First-principles data

With r2SCANh, we obtain for KLi₂NbO₄ [P3₁21, no. 152] a net magnetic moment of 0.00 μB per atom. With r²SCAN, we obtain for magnesium sulphate (MgSO₄) [P3₁21, no. 152] an electronic permittivity by r2SCAN of 2.18.